{"formula": "tetragonal TaHfWMo", "sg": "P4mm", "case": "in the TaNbWMo lattice", "xc": "r²SCAN+SOC", "density of states within about 0.2 eV of the Fermi level [states/eV per atom]": 1.100, "mean Fermi velocity [10⁵ m/s]": 4.943}
{"formula": "monoclinic ordered PbSe0.75S1.25", "sg": "Cm", "xc": "HSE06", "energy of formation [eV/atom]": 0.02}
{"formula": "orthorhombic FeGa2", "sg": "Pmmm", "xc": "PET-OMat-S (machine-learned potential)", "volume [Å³/atom]": 15.6}
{"formula": "B1 zirconium nitride", "case": "+1.6% equibiaxial strain in (110)", "xc": "HSE06", "density of states within about 0.2 eV of the Fermi level [states/eV per atom]": 0.284, "mean Fermi velocity [10⁵ m/s]": 11.66}
{"formula": "tetragonal Ba4H4ICl3", "sg": "I4mm", "xc": "PBEsol", "lowest optical phonon at the zone centre (negative if imaginary) [cm⁻¹]": 61.97, "mean electronic relative permittivity": 4.037, "long-wavelength refractive index (mean over directions)": 2.009, "birefringence (extraordinary less ordinary index)": -0.018}
{"formula": "tetragonal K2HgSnTe4", "sg": "I-42m", "case": "in the Rb2HgSnTe4 lattice", "xc": "PBEsol", "mean distance to the nearest neighbour [Å]": 3.026, "mean distance from the K site to its 10 nearest neighbours [Å]": 3.710}
{"formula": "tetragonal CaAgO2", "sg": "P4/mmm", "case": "in the SrAgO2 lattice", "xc": "PBEsol", "calculated band gap [eV]": 0.00}
{"formula": "Zn2Al2Se5", "sg": "P-3m1", "xc": "PBEsol+D3(BJ)", "remark": "doubtful: the gap is so narrow that the bands may be inverted", "hole mass (harmonic mean over directions) [m_e]": 0.521}